Computed values

r²SCAN+rVV10 gives one H2 molecule in low-k organosilicate glass (SiCOH) with a 1:1 CH3:Si ratio (Si22C22O33H66 supercell) (remark: not checked against measurements; the glass is a bond-switching model) a median permeation barrier over 5 cells (highest point on the lowest-barrier path through the glass, relative to the free gas) of 0.14 eV, an E_top − E_gas for permeation, ZPE included (highest point of the easiest path through the glass above the free-gas level, 5-cell median) of 0.21 eV, an activation energy for diffusion, from the most stable site to the top of the easiest path through the glass (median of 5 cells) of 0.24 eV and an E_top − E_site for diffusion, ZPE included (highest point of the easiest path through the glass above the lowest-energy site, 5-cell median) of 0.26 eV. PBE0-D3(BJ)//ωB97X-D3(BJ) gives gaseous MnI3 (name: manganese triiodide) (remark: not checked against measurements; lacks the spin-orbit correction) a vertical ionisation energy (VIE) of 8.97 eV. rev-vdW-DF2 gives CH3CHCHN(CH3)CH3 adsorbed on Ni/Si-terminated NiSi(111) a ΔE_ZPE upon adsorption of 0.08 eV, a q_Bader(ads) of -1.24 e, a work function change upon adsorption at one adsorbate per 1.16 nm² of -1.20 eV and a maximum harmonic vibrational wavenumber of the adsorbate of 3044 cm^-1. HSE06 predicts that the H_i–H_i complex in monoclinic ZrO2 (No. 14) (charge -1, spin 1/2, about C1 symmetry, nucleus: Zr with 7 O at 2.11 to 2.29 Å and 1 H at 2.40 Å, with the most spin) (remark: hardly checked against measurements for such a metal; this charge is never the stable one; the orbital term is left out, and may be large; the isotropic part lacks core polarization) has a Zr-91 spin-dipolar hyperfine constant A_dip (A∥ = A_iso + 2A_dip) of -10.7 MHz.